DFT results

| Formula | Symmetry | Case | Method | Remark | Result |
|---|---|---|---|---|---|
| 4H-silicon carbide | - | vacancy-fluorine pair (V_{Si}–F_{i}), 4H polytype, charge 0, spin 3/2, on the hexagonal site of Si, about Cs symmetry, nucleus: C with 4 Si at 1.87 to 1.89 Å, 2.86 Å from the atom with the most spin, mean of 2 alike | PBEsol on HSE06 geometries | a state with opposed spins is lower; not HSE06's ground state | A_iso(¹³C) 7.03 MHz; dipolar ¹³C hyperfine coupling constant T (A∥ = a_iso + 2T) 1.66 MHz; local spin population from Voronoi analysis 0.048 electrons |
| SiClI(a) → SiCl(a) + I(a) step on the C49-TiSi2(021) slab terminated by Si (bulk cell with a < c < b) | - | - | harmonic transition-state theory on optB88-vdW//rev-vdW-DF2 | the same calculation in rev-vdW-DF2 missed its lab check on barriers; the saddle is mainly another motion than the bond's breaking | 200 °C forward rate constant, log10(k/s⁻¹) 10.2; 300 °C forward rate constant, log10(k/s⁻¹) 10.7; 400 °C forward rate constant, log10(k/s⁻¹) 11.0; lg(k_rev/s⁻¹) at 300 °C, site-normalised, unit coverages 4.1 |
| free-standing defect-free H-phase WSe2 monolayer with one Co adatom, at 6% biaxial tensile strain | - | - | rev-vdW-DF2 on r²SCAN+rVV10 geometries | the same calculation in r2SCAN+rVV10 missed its lab check; may not be converged | saddle-point energy for passing through, measured from the free-atom limit -2.26 eV |
| O vacancy with 2 added H atoms near the amorphous Al2O3/amorphous In3GaZn2O8 interface | - | 0.4 Å from interface 1 on the amorphous In3GaZn2O8 side | DFT-HSE06 | one site in one model; a metastable level; the glass itself may hold the carrier; the passivant doesn't stay bonded at the defect; includes a wider rearrangement of the stack; this method missed its lab check | +3/+2 trap level above the valence band edge of amorphous In3GaZn2O8 0.52 eV |
| gaseous Mg(EtCp)2 | - | name: bis(ethylcyclopentadienyl)magnesium | r²SCAN-D4//ωB97X-D3(BJ) | not checked against measurements | IP_vert 7.32 eV; ionization energy (adiabatic) 7.24 eV |
| NH on Al/Rh-terminated RhAl(110) | - | - | rev-vdW-DF2 | - | total net Bader charge summed over the adsorbate atoms -1.31 e; adsorption-induced work function change at a coverage of one adsorbate per 1.01 nm² -0.33 eV; highest adsorbate normal-mode frequency (harmonic approximation) 3386 cm-1 |
| non-crystalline SiO2 | - | reaction Si-O + H2S → Si-SH + H-O of one molecule with one Si-O bond, one scissile bond of 1.63 Å selected for a low-lying transition state, with 4 O around the target Si and 2 Si around the leaving O, whose other bond is at 117° to it | rev-vdW-DF2 on r²SCAN+rVV10 geometries | the same calculation in r2SCAN+rVV10 missed its lab check on reaction energies; a learned potential made the glass | energy of reaction from the separated gas molecule and glass, negative when energetically favored 0.56 eV |
| fully passivated Ge(100)-2×1 with one OH on each dimer atom along one side of the row and one H on each along the other | - | band of the O-H stretch of OH bonded to Ge (one mode per cell) at the reacting site after the step O-H* + SiMe3(NMe2) → O-SiMe3* + HNMe2, 1.3 nm² supercell | DFT-PBEsol | the product may have lower forms | harmonic frequency 3677 cm-1 |
| titanium trialuminide (Al3Ti) | I4/mmm | self-supporting film (orientation (001), thickness 0.64 nm), D022 structure, 3 atomic layers, both faces Al-terminated | PBEsol on rescaled r²SCAN geometries | this method missed its lab check on elements' work functions | work function Φ 4.31 eV |
| reaction RuHF3(g) + e⁻ → RuF3(g) + H⁻(g) | - | - | ωB97M-V//ωB97X-D3(BJ) | not checked against measurements; a ground state's spin is unsure | 0 K thermochemical threshold energy 1.55 eV |
| isolated Ca⁰–Nb⁰ atom pair | - | lowest-lying state found, unrestricted orbitals | scalar-relativistic r²SCAN | - | net number of unpaired spins at a separation of 1.2 Å 3; net number of unpaired spins at a separation of 1.3 Å 3; net number of unpaired spins at a separation of 1.4 Å 3; net number of unpaired spins at a separation of 1.5 Å 3; net number of unpaired spins at a separation of 1.6 Å 3; net number of unpaired spins at a separation of 1.8 Å 5 |
| gas-phase reaction HfCl3(OMe) → HfHCl3 + HCHO | - | - | r²SCAN-D4//PBE0-D3(BJ) | not checked against measurements; the saddle lies below the separated products | one-step enthalpy of the transition state relative to the reactants at 298 K 256.4 kJ/mol |
| H atom adsorbed on the clean Ni(111) surface | - | coverage of 1.20 nm⁻² | r²SCAN+rVV10 | - | deformation energy of the substrate 0.01 eV; interaction energy of adsorbate and substrate frozen in their adsorbed geometries -2.94 eV; Ec^nl contribution to E_ads -0.04 eV; zero-point vibrational energy difference upon adsorption 0.18 eV; harmonic wavenumber of the highest-frequency adsorbate mode 1148 cm-1 |
| β-silicon nitride | P63/m | arsenic replacing silicon (AsSi), N↑ − N↓ equivalent to 1 μB at q = 0 and 0 μB at q = -1, higher-lying local minimum at q = -1 | DD-r²SCAN | one charge is never the lowest (negative U); such values missed their lab check | relaxation energy in charge state 0, from the equilibrium geometry of charge state -1 1.49 eV; relaxation energy in charge state -1, from the equilibrium geometry of charge state 0 1.37 eV |
| bare TiN(100) | - | reaction [Cl]* + Ru(EtCp)2 → EtCp* + [Cl]Ru(EtCp) (Ru(EtCp)2 = bis(ethylcyclopentadienyl)ruthenium) at a full inhibitor layer of chlorotrimethylsilane (bound by SiMe3Cl → SiC3H9* + Cl*; 2.2 per nm²), less one molecule per cell,, 1.78 nm² cell | r²SCAN+rVV10 | not checked against measurements | reaction energy to the fully separated products, referenced to the separated reactants 2.08 eV |
| the fcc Cu(111) / hcp Ru(0001) junction | - | listed from the bottom up, coherent, strained by up to 3.5%, close-packed rows parallel | DFT-PBEsol | the same calculation in r2SCAN missed its lab check; an idealized interface | work of adhesion between bottom Cu and top Ru 3.98 J/m2 |
| substoichiometric polar Pca2_1 Hf0.5Zr0.5O2 with uncompensated oxygen vacancies occupying 1.56% of the O sublattice | - | (111) epitaxial film, 0% biaxial strain, alloy modeled by one Hf16Zr16O63 SQS | DFT-PBEsol | not checked against measurements | calculated band-gap energy (counting any defect levels) 1.43 eV |
| amorphous In-Ga mixed oxide with a molar In-to-Ga ratio of 1:1 | - | O atom (bonded to 2 In and 1 Ga; 2.56 Å from the defect) at an O vacancy (charge 0; the missing O was bonded to 1 In and 3 Ga; nearest metals In at 1.5 Å, Ga at 1.6 Å, Ga at 2.7 Å, Ga at 2.7 Å and Ga at 3.1 Å) | LAK on r²SCAN geometries | such values missed their lab check; a learned potential made the glass; includes a lasting rearrangement of the glass | electric quadrupole coupling constant C_Q of the O-17 nucleus 5.41 MHz |
| hydroxylated α-Al2O3(0001) (15.3 nm⁻² bridging OH) with 10.2 nm⁻² of the OH exchanged for Cl | - | reaction OH(surface) + HCl(g) → Cl(surface) + H2O(g), surface unit cell of 1.37 nm² | rev-vdW-DF2//r²SCAN+rVV10 | not checked against measurements; a rebuilt layer, which a real surface needn't reach | ΔEr averaged over coverage from 0 to this value 0.34 eV; mean ΔE_rxn from 5.1 nm⁻² up to this coverage 0.42 eV |
| interstitial Na in a-SiCN:H with 39 at.% H | - | cell average, taking the minimum-energy configuration from each cell | DFT-r2SCAN | not checked against measurements; the glass is a bond-switching model; charge or spin leaves the guest in some cells | (+/0) level relative to the valence band maximum 2.85 eV |
| Si2H6* → SiH3SiH2* + H* on Cu(111) | - | - | r²SCAN+rVV10//rev-vdW-DF2 | not checked against measurements; an adsorbate has partly split | reaction energy with each species adsorbed separately -0.26 eV |
| substitutional Co at a lattice site 4.6 Å below the stepped Ir(211) surface | - | - | rev-vdW-DF2 | - | Co z-coordinate relative to the top atoms of the clean slab (positive towards vacuum) -4.60 angstrom; shift of Co from its lattice site 0.01 angstrom; d_min(Co–Ir) 2.68 angstrom; AIM atomic charge q_Co 0.39 e; change in the slab's magnetic moment 1.2 μB; maximum displacement of the host atoms 0.05 angstrom |
| dissociative ionization of gas-phase LaBr2(NH2) by electron impact to give LaBr(NH2)⁺ + Br + 2e⁻ | - | - | B2GP-PLYP-D3(BJ)//ωB97X-D3(BJ) | not checked against measurements | 0 K thermochemical threshold energy 10.14 eV |
| Ti(CH3C(CH3)O) adsorbed on Al-terminated γ-TiAl(110) | - | - | r²SCAN+rVV10//rev-vdW-DF2 | the same calculation in rev-vdW-DF2 missed its lab check; the energy of spin polarization is rev-vdW-DF2's; the slab's lower magnetic state isn't used | E_form using solid Ti and CH4, H2O and H2 gases as references 1.30 eV |
| gas-phase reaction AlCl(NMe2)2 → Al(NMe2)2 + Cl | - | - | PBE0-D3(BJ) | not checked against measurements | bond dissociation energy at 298 K (as an enthalpy) 496.8 kJ/mol; entropy change of the reaction at 298 K and 1 bar 137 J/(mol K) |
| silicon (Si) | - | carbon-zinc pair (CSi–ZnSi), charge -1, spin 1/2, about Cs symmetry, nucleus: Zn with 1 C at 2.12 Å and 3 Si at 2.42 to 2.53 Å, part of the defect, 2.51 Å from the atom with the most spin | r²SCAN on HSE06 geometries | - | ⁶⁷Zn electric quadrupole coupling e²qQ/h 27.2 MHz; local spin population from Voronoi analysis 0.106 electrons |
| bare Mo(110) | - | intact adsorbed HfF4, coverage 0.89 per nm² | r²SCAN on r²SCAN+rVV10 geometries | - | work function of the adsorbate-covered surface 4.93 eV |
| gas-phase dissociative ionization e⁻ + PCl2(OSiMe3) → PCl(OSiMe3) + Cl⁺ + 2 e⁻ | - | - | ωB97M-V//ωB97X-D3(BJ) | not checked against measurements | 0 K thermochemical threshold energy 16.57 eV |
| amorphous InGaZnO4 (cooled at 3 K/ps) | - | O atom (bonded to 3 In and 1 Zn; 2.84 Å from the defect) at interstitial H (charge -1; as a hydroxyl; nearest metals Zn at 2.3 Å, Zn at 2.6 Å, Zn at 2.6 Å, In at 2.7 Å and Zn at 2.9 Å) | LAK on r²SCAN geometries | such values missed their lab check; a learned potential made the glass; metals trap two of the electrons, and in HSE06 such forms are almost never as stable as charge +1; includes a lasting rearrangement of the glass | electric quadrupole coupling constant C_Q of the O-17 nucleus 1.53 MHz |
| a free-standing (001) film of 6 cation layers cut from brookite (Pbca) TiO2 | - | indexed on a 9.2 × 5.4 × 5.1 Å cell, with 1 × (O replaced by 2 F) on each face per 50 Å² cell | one-shot HSE06 on r²SCAN+rVV10 orbitals and geometries | this method missed its lab check; the k-mesh can miss a band edge | E_vac − E_VBM(bulk) averaged over both surfaces 8.47 eV |
| ligand-exchange pathway from CuCl + BH3 to CuH + BH2Cl in the gas phase | - | - | collision-limit rate theory on CCSD(T)//ωB97X-D3(BJ) | not checked against measurements; no saddle was found, and the real rate may be far lower | common logarithm of an upper bound on the second-order rate coefficient in cm³ molecule⁻¹ s⁻¹ at 100 °C in the infinite-pressure limit -12.1; common logarithm of an upper bound on the second-order rate coefficient in cm³ molecule⁻¹ s⁻¹ at 200 °C in the infinite-pressure limit -11.4; common logarithm of an upper bound on the second-order rate coefficient in cm³ molecule⁻¹ s⁻¹ at 300 °C in the infinite-pressure limit -11.0; common logarithm of an upper bound on the second-order rate coefficient in cm³ molecule⁻¹ s⁻¹ at 400 °C in the infinite-pressure limit -10.7 |
| Al replacing In, plus added H, near the interface of an amorphous HfO2 layer on amorphous In3GaZn2O8 | - | 1.5 Å from interface 1 on the amorphous In3GaZn2O8 side | DFT-HSE06 | one site in one model; one charge is only metastable; the passivant doesn't stay bonded at the defect; its depth differs with its charge; this method missed its lab check | +1/0 trap level above the valence band edge of amorphous In3GaZn2O8 5.70 eV; +1/-1 trap level above the valence band edge of amorphous In3GaZn2O8 3.46 eV |